PBEsol predicts that a Zn atom occupying a Mn lattice site in MnLaSiN (No. 129) (1 out of 8) has a density of states within about 0.4 eV of the Fermi level of 0.455 states/eV per atom, a spin polarisation near the Fermi level of 16.37 %, a net spin moment of the cell of 8.286 μB and a largest spin moment on one atom of 1.416 μB. r2SCAN+SOC gives Os2B3 (No. 194) a density of states within about 0.4 eV of the Fermi level of 0.175 states/eV per atom. LDA predicts that Cd substituting for Al in Ca2AlO4 (I4/mmm) (1 in 5) has a density of states within about 0.4 eV of the Fermi level of 0.565 states/eV per atom. HSE06 predicts that Sc4As3Se (No. 65) has a density of states within about 0.4 eV of the Fermi level of 0.212 states/eV per atom.